[LDA on r2SCAN+rVV10 geometries] a free-standing (111) film of 5 cation layers cut from non-polar orthorhombic (Pbcn) Hf0.5Zr0.5O2, indexed on a 4.9 × 5.7 × 5.2 Å cell, Hf and Zr in alternate planes, with 2 × (O replaced by NH) on each face per 48 Å² cell (remark: not checked against measurements): total energy of the corresponding bulk phase relative to the bulk m-phase (P21/c) = 194.4 meV per cation